When the reaction Al(CH3CH(CH3)O)I* → Al(CH3CH(CH3)O)* + I* on Al-terminated Al3Ti(110) is calculated with harmonic transition-state theory on optB88-vdW//rev-vdW-DF2 (remark: the same calculation in rev-vdW-DF2 missed its lab check on barriers), the log10 of the rate constant of the forward reaction in s⁻¹ at 200 °C is 5.7, the log10 of the rate constant of the forward reaction in s⁻¹ at 300 °C is 7.0, the log10 of the rate constant of the forward reaction in s⁻¹ at 400 °C is 7.9 and the lg(k_rev/s⁻¹) at 300 °C, site-normalised, unit coverages is 12.8.